First-principles data

We ran transition-state theory on r²SCAN+rVV10 on the reaction O-WF5* + iPrOH → O-WF4(OiPr)* + HF (co-reactant's ligand exchange; following O-H* + WF6 → O-WF5* + HF; the grafted W is bonded to one O of the surface) on α-cristobalite SiO2(101) slab with 4.9 single Si–OH groups per square nanometer of surface (1.63 nm² cell) (remark: this method missed its lab check on barriers) and found that its decadic logarithm of the rate of passage over the barrier (s⁻¹ per empty site) starting from gas at 1 Torr and 100 °C is 0.5, its decadic logarithm of the rate of passage over the barrier (s⁻¹ per empty site) starting from gas at 1 Torr and 200 °C is 0.4, its decadic logarithm of the rate of passage over the barrier (s⁻¹ per empty site) starting from gas at 1 Torr and 300 °C is 0.4, its decadic logarithm of the rate of passage over the barrier (s⁻¹ per empty site) starting from gas at 1 Torr and 400 °C is 0.4, its log10 of the first-order rate constant in s⁻¹ for barrier crossing from the adsorbed state at 100 °C is 0.7 and its log10 of the first-order rate constant in s⁻¹ for barrier crossing from the adsorbed state at 200 °C is 3.1.